unsupported 6-cation-layer ZrO2 (100) slab cleaved from the monoclinic P21/c phase, 1 substitutional (NH)_O per 28 Å² of each surface | r2SCAN+rVV10 (remark: not checked against measurements) | mean bond length in cation layer 1 (counted from the surface, mean of both faces) 2.105 Å | mean bond length in cation layer 2 (counted from the surface, mean of both faces) 2.150 Å | mean bond length in cation layer 3 (counted from the surface, mean of both faces) 2.144 Å
unsupported 10-cation-layer HfO2 (-111) slab cleaved from the monoclinic P21/c phase, zero adsorbate coverage | r2SCAN+rVV10 (remark: not checked against measurements) | mean bond length in cation layer 1 (counted from the surface, mean of both faces) 2.106 Å | mean bond length in cation layer 2 (counted from the surface, mean of both faces) 2.125 Å | mean bond length in cation layer 3 (counted from the surface, mean of both faces) 2.125 Å | mean bond length in cation layer 4 (counted from the surface, mean of both faces) 2.125 Å | mean bond length in cation layer 5 (counted from the surface, mean of both faces) 2.125 Å